DFT results

HSE06 run on BeCu2SnTe4 (space group I-4) finished: calculated bandgap energy = 0.75 eV
HSE06 run on GaNi₄Zr₂Sb (space group P3̄m1, No. 164) finished: calculated bandgap energy = 0.00 eV
vdW-DF3-opt1 run on InSiTe3 (space group P-31m), +1.5% shear strain between [11-20] and [1-100] finished: calculated bandgap energy = 0.31 eV
PBEsol+DMFT run on BiNiNO (space group P4/nmm, No. 129), at 6 GPa finished: calculated bandgap energy = 0.00 eV